{"compound": "KAlBi", "space_group": "P21/m", "method": "r²SCAN", "volume per atom [Å³/atom]": 34.2}